r²SCAN+rVV10 predicts that glassy Sn₀.₄₃Ga₀.₃₇Al₀.₁₃Zn₀.₀₇O₁.₆₈ (remark: a learned potential made the glass; this method failed its lab check; its conductivities tend to be low) has an Allen-Feldman thermal conductivity at 600 K of 0.947 W m⁻¹ K⁻¹.

r²SCAN+rVV10 predicts that glassy Si₀.₉₅Li₀.₀₅O₁.₉₃ (remark: a learned potential made the glass; this method failed its lab check; its conductivities tend to be low) has an Allen-Feldman thermal conductivity at 600 K of 1.17 W m⁻¹ K⁻¹.

r²SCAN+rVV10 gives glassy In₀.₄₈Ga₀.₂₈Zn₀.₂₄Ox (remark: a learned potential made the glass; this method failed its lab check; its conductivities tend to be low) an Allen-Feldman thermal conductivity at 600 K of 0.881 W m⁻¹ K⁻¹.

r²SCAN+rVV10 predicts that glassy Hf₀.₈₅Al₀.₁₅O₁.₉₃ (remark: a learned potential made the glass; this method failed its lab check; its conductivities tend to be low) has an Allen-Feldman thermal conductivity at 100 K of 0.390 W m⁻¹ K⁻¹, an Allen-Feldman thermal conductivity at 150 K of 0.546 W m⁻¹ K⁻¹, an Allen-Feldman thermal conductivity at 200 K of 0.670 W m⁻¹ K⁻¹, an Allen-Feldman thermal conductivity at 250 K of 0.763 W m⁻¹ K⁻¹, an Allen-Feldman thermal conductivity at 400 K of 0.916 W m⁻¹ K⁻¹ and an Allen-Feldman thermal conductivity at 500 K of 0.965 W m⁻¹ K⁻¹.